First-principles data

Task: estimate the PET-OMat-S (machine-learned potential) result for PbZnH6 (R-3m, #166) (remark: without LO-TO splitting).
Answer: top zone-centre optical mode 1280 cm^-1

Task: estimate the hybrid DFT (HSE06) result for alpha-NbO2 (I41/a) (+1% biaxial strain in the (001) plane) (remark: without LO-TO splitting).
Answer: top zone-centre optical mode 826 cm^-1

Q: What does hybrid DFT (HSE06) give for Cu2Nb (I4/mmm, #139) (remark: without LO-TO splitting)?
A: The top zone-centre optical mode is 213 cm^-1.

Q: What does DFT-PBEsol give for GaSrSiH (P3m1, #156) ((10-10) plane strained biaxially by +1.2%) (remark: without LO-TO splitting)?
A: The top zone-centre optical mode is 1101 cm^-1.